* Ta8Rh in I4/mmm, (110) surface, 13.6 Å film: r2SCAN γ_surf 2.84 J/m2
* FeCo4Ni2 in R3m, (11-20) surface, 4.9 Å film: MACE-MPA-0 (machine-learned potential) γ_surf 2.42 J/m2